DFT results

Crystal, Space group, Theory, Distance to the next valence band of its spin [eV]
Rb2KNpCl6, P21/c, r2SCAN+rVV10, 0.00
EuUO3, Pnma, r2SCAN+U, 0.00
CsNpBr6, R-3m, r2SCAN+rVV10, 0.23
manganese silicon nitride (MnSiN2), Pna21, r²SCAN, 0.15
ilesite (MnSO4·4H2O), -, r2SCAN+U+rVV10, 0.00
sodium copper trifluoride (NaCuF3), P21/c, r²SCAN, 0.46
BiFeVO5, P-1, r2SCAN+U, 0.03
Cs4P3, Cmcm, r2SCAN+rVV10, 0.56
MgCo3O(PO4)3, P-1, r2SCAN+U, 0.01
YBiIrO6, P-31c, r²SCAN, 0.57
Cu6IrO8Br, Fm-3m, r²SCAN, 0.29
FeP2O6, C2/c, r2SCAN+U, 0.00
RbCuMoBr6, C2, r2SCAN+U+rVV10, 0.12
Sr2LuFeO6, Fm-3m, r2SCAN+U, 0.00
Th4NpS10, I4/m, r²SCAN, 0.00
RbVBr3, P63/mmc, r2SCAN+U+rVV10, 0.00